Calculated properties

Crystal  Space group  Functional  Volume [Å³/atom]
Sb2Si2O7  Fdd2  DFT (r2SCAN)  17.6
orthorhombic MgZnAl₂Sb₂Te₂  Pmn2₁  DFT (r2SCAN)  30.2
2H-LiTaSe₂  -  hybrid DFT (HSE06)  17.8
orthorhombic V₂CoB₃  Cmcm  DFT (r2SCAN)  8.6
chalcopyrite cadmium germanium arsenide  -  hybrid DFT (HSE06)  25.3
cubic NaMgP₇  P2₁3  r2SCAN+rVV10  21.6
monoclinic Cs₂GeTe₃  C2/m  hybrid DFT (HSE06)  48.3
orthorhombic BaScGe₂  Cmcm  DFT-PBEsol  26.4
tetragonal BaCuTeF  P4/nmm  r2SCAN+rVV10  22.5
monoclinic CsIn(TeO₃)BrCl  P2₁/c  hybrid DFT (HSE06)  30.9
tetragonal GaP₃N₆  I4̄2d  DFT (r2SCAN)  10.7
monoclinic Pd₂MoO₄  P2/c  DFT (r2SCAN)  12.5